First-principles data

HfAu6In (space group C2/m), neutral Au-on-In antisite, 32-atom cell by DFT (r2SCAN) => N(E) within ~0.4 eV of E_F 0.289 states/eV per atom
TiPd3Zn2 (space group P4/mmm), neutral Ti-site vacancy, 24 atoms/cell by DFT (r2SCAN) => N(E) within ~0.4 eV of E_F 0.469 states/eV per atom, degree of spin polarisation around E_F 10.40 %, net μ_spin per cell 2.009 μ_B, largest atomic spin magnetic moment 0.642 μ_B
TaMoN (space group P4/nmm), Se on the N site, 12.5% Se-doped by mBEEF => N(E) within ~0.4 eV of E_F 0.276 states/eV per atom
TaNi6Ga (space group P-6m2), neutral Ni-site vacancy (site 1 of 2), 24 atoms/cell by optB88-vdW => N(E) within ~0.4 eV of E_F 0.625 states/eV per atom